Computed values

NaAgLiRhH6 (space group F-43m)
functional: r²SCAN
mean electronic relative permittivity: 5.042
long-wavelength refractive index (mean over directions): 2.245
birefringence (extraordinary less ordinary index): 0.000

Ag2TaAsO6 (space group P-1)
functional: GGA-PBEsol
mean electronic relative permittivity: 4.573
long-wavelength refractive index (mean over directions): 2.139

Na2La2Se3S (space group Cm)
functional: r²SCAN
mean electronic relative permittivity: 5.172
long-wavelength refractive index (mean over directions): 2.274

Na3Bi2SbTe6 (space group C2/m)
functional: GGA-PBEsol
remark: doubtful: it relaxed to a cell whose proportions differ from the given one's by over 8%
mean electronic relative permittivity: 14.64
long-wavelength refractive index (mean over directions): 3.826

K3Ag3Bi2 (space group R-3m)
functional: GGA-PBEsol
remark: doubtful
mean electronic relative permittivity: 11.15
long-wavelength refractive index (mean over directions): 3.339

NaCd2InSe3S (space group Cm)
functional: GGA-PBEsol
remark: doubtful
mean electronic relative permittivity: 6.340
long-wavelength refractive index (mean over directions): 2.518

Ca2ZrSnN4 (space group P2/m), at 4 GPa
functional: GGA-PBEsol
remark: doubtful
mean electronic relative permittivity: 9.011
long-wavelength refractive index (mean over directions): 3.002

LuSeF (space group P-6m2)
functional: SOGGA
mean electronic relative permittivity: 6.934
long-wavelength refractive index (mean over directions): 2.633
birefringence (extraordinary less ordinary index): 0.037

NaGaSe2 (space group I-42d)
functional: GGA-PBEsol
mean electronic relative permittivity: 5.635
long-wavelength refractive index (mean over directions): 2.374
birefringence (extraordinary less ordinary index): 0.011

LaAlCl6 (space group Fm-3m)
functional: EV93
mean electronic relative permittivity: 2.799
long-wavelength refractive index (mean over directions): 1.673
birefringence (extraordinary less ordinary index): 0.000

SrCd2F6 (space group P-31m)
functional: SOGGA
mean electronic relative permittivity: 2.351
long-wavelength refractive index (mean over directions): 1.533
birefringence (extraordinary less ordinary index): -0.055

BaSiCl6 (space group Fm-3m)
functional: GGA-PBEsol
mean electronic relative permittivity: 2.642
long-wavelength refractive index (mean over directions): 1.625
birefringence (extraordinary less ordinary index): 0.000

Rb2LaBiTe2S2 (space group P2/m)
functional: r²SCAN
mean electronic relative permittivity: 6.325
long-wavelength refractive index (mean over directions): 2.515

Y4AlGaN6 (space group C2/m)
functional: r2SCAN+D3(BJ)
mean electronic relative permittivity: 8.037
long-wavelength refractive index (mean over directions): 2.835

barium zirconium oxide (space group I4/mcm)
functional: GGA-PBEsol
mean electronic relative permittivity: 4.942
long-wavelength refractive index (mean over directions): 2.223
birefringence (extraordinary less ordinary index): 0.011
observed: BaZrO3 (Pm-3m): electronic permittivity 4

BaAgO2 (space group C2/m), on the lattice of SrAgO2
functional: GGA-PBEsol
remark: doubtful
mean electronic relative permittivity: 8.160
long-wavelength refractive index (mean over directions): 2.857

RuBiSe (space group P21/c)
functional: GGA-PBEsol
remark: doubtful
mean electronic relative permittivity: 29.47
mean lattice thermal conductivity at 300 K: 12.10 W/(m K)
mean lattice thermal conductivity at 300 K with a single isotope of each element: 12.31 W/(m K)
long-wavelength refractive index (mean over directions): 5.429

Ca2SnTe3 (space group Immm)
functional: GGA-PBEsol
remark: doubtful
mean electronic relative permittivity: 12.44
mean lattice thermal conductivity at 300 K: 2.825 W/(m K)
mean lattice thermal conductivity at 300 K with a single isotope of each element: 2.873 W/(m K)
long-wavelength refractive index (mean over directions): 3.527

Sr2Ca4Te5Se (space group C2/m)
functional: r²SCAN
mean electronic relative permittivity: 5.605
long-wavelength refractive index (mean over directions): 2.368

CaZn2H3O3F3 (space group Cm)
functional: GGA-PBEsol
mean electronic relative permittivity: 2.659
long-wavelength refractive index (mean over directions): 1.631

AgInGeTeS3 (space group P1)
functional: GGA-PBEsol
remark: doubtful
mean electronic relative permittivity: 8.031
long-wavelength refractive index (mean over directions): 2.834

RbNaMg2As2 (space group P4mm)
functional: GGA-PBEsol
remark: doubtful
mean electronic relative permittivity: 7.868
mean lattice thermal conductivity at 300 K: 1.453 W/(m K)
lattice thermal conductivity across the c axis at 300 K: 1.943 W/(m K)
lattice thermal conductivity along the c axis at 300 K: 0.472 W/(m K)
mean lattice thermal conductivity at 300 K with a single isotope of each element: 1.475 W/(m K)
long-wavelength refractive index (mean over directions): 2.805

KNa3C4N4 (space group Pm)
functional: GGA-PBEsol
mean electronic relative permittivity: 1.671
long-wavelength refractive index (mean over directions): 1.293

CaSr2As2 (space group P-3m1)
functional: GGA-PBEsol
remark: doubtful
mean electronic relative permittivity: 9.507
long-wavelength refractive index (mean over directions): 3.083

CsAuCdSe2 (space group Cmme)
functional: r²SCAN
mean electronic relative permittivity: 5.116
long-wavelength refractive index (mean over directions): 2.262

Cs2KRbCa4Sb4 (space group I4mm), -1% uniaxial strain along [100]
functional: r2SCAN+D4
mean electronic relative permittivity: 5.500
long-wavelength refractive index (mean over directions): 2.345

Rb2TiBr4Cl2 (space group I4/mmm)
functional: r²SCAN
mean electronic relative permittivity: 3.494
long-wavelength refractive index (mean over directions): 1.869

CaZn3SeTe3 (space group R3m), +1.6% biaxial strain in the (0001) plane
functional: GGA-PBEsol
remark: doubtful
mean electronic relative permittivity: 7.568
long-wavelength refractive index (mean over directions): 2.751

scandium(III) fluoride (space group Pm-3m)
functional: EV93
mean electronic relative permittivity: 2.194
long-wavelength refractive index (mean over directions): 1.481
birefringence (extraordinary less ordinary index): 0.000
observed: refractive index 1.401 (at 589 nm)

Mg3NSb (space group Pm-3m), at 15 GPa
functional: GGA-PBEsol
remark: doubtful
mean electronic relative permittivity: 15.82
long-wavelength refractive index (mean over directions): 3.977

Mg4Sb5As3 (space group P1)
functional: r²SCAN
mean electronic relative permittivity: 8.924
long-wavelength refractive index (mean over directions): 2.987

CuAg2C3N3S3 (space group Cm), +1.2% biaxial strain in the (001) plane
functional: r2SCAN+D3(BJ)-ATM
mean electronic relative permittivity: 3.685
long-wavelength refractive index (mean over directions): 1.920